Calculated properties

Q: What does r²SCAN+rVV10 give for Rb3LiU3Se8 (R-3m)?
A: The enthalpy of formation is -1.54 eV/atom.

Task: estimate the r²SCAN + spin-orbit coupling result for C<sub>12</sub>H<sub>26</sub>Cl<sub>4</sub>N<sub>2</sub>O<sub>2</sub>Pt (P-1, No. 2).
Answer: valence-band spin splitting Δ<sub>v</sub> 0.00 meV, VB spin-splitting coefficient α 0.00 eV Å, spin splitting of the conduction band 0.00 meV and conduction band spin splitting parameter α<sub>c</sub> 0.00 eV Å

Task: estimate the r2SCAN result for Ga<sub>3</sub>In<sub>2</sub>Zn<sub>2</sub> (C2/m, No. 12).
Answer: unscreened intraband plasma energy 8.89 eV, minimum unscreened ħω_p over polarizations 7.63 eV, lowest plasmon frequency 12.42 eV, −Re(ε)/Im(ε) at a wavelength of 633 nm 1.8, percentage of solar radiation absorbed by an opaque slab 12 % and visible transmittance T<sub>vis</sub> at a film thickness of 10 nm 10 %

Q: What does r2SCAN give for AuTm<sub>2</sub> (Pnma, No. 62)?
A: The volume per atom is 24.7 Å3/atom.